Computed values

Compound; Symmetry; Method; Field gradient Vzz (Pa) [×10²¹ V/m²]; Field gradient's asymmetry (Pa)
(NH4)2PaF7; P21/c; r2SCAN+rVV10; 47.4; 0.17